At the RPBE//rev-vdW-DF2 level, the splitting of surface-bound HI into hydrogen and iodine adatoms on the (0001) face of ruthenium already carrying 2.0 CH2CHCHCH2 per square nanometer (1.02 nm² surface supercell) (remark: any barrier to entering the layer is left out) shows an energy of the transition state relative to the gas-phase reactant of 0.36 eV.
According to rev-vdW-DF2, the reaction Mo(PF3)6* → Mo(PF3)5* + PF3* on Mo(110) precovered with 3.4 I per nm² (1.75 nm² cell) (remark: this method missed its lab check on clean surfaces' barriers; the barrier may be too high, as the path starts above the reactants' lowest state; only an estimate, as no saddle converged) has an energy of the transition state relative to the gas-phase reactant of 1.12 eV.
According to optB88-vdW//rev-vdW-DF2, the reaction RhCl(CO)2* → Rh(CO)2* + Cl* on Rh(211) precovered with 7.5 CH3 per nm² (1.07 nm² cell) (remark: the same calculation in rev-vdW-DF2 missed its lab check on clean surfaces' barriers; the barrier may be too high, as the path starts above the reactants' lowest state; the saddle has no imaginary mode on a rigid slab) has an energy of the transition state relative to the gas-phase reactant of -1.53 eV.
According to r²SCAN+rVV10//rev-vdW-DF2, the reaction HCOOH* → CHOH* + O* on Ir(211) precovered with 1.6 (MeCp) per nm² (1.82 nm² cell) (remark: the same calculation in rev-vdW-DF2 missed its lab check on clean surfaces' barriers; any barrier to entering the layer is left out) has an energy of the transition state relative to the gas-phase reactant of -0.71 eV.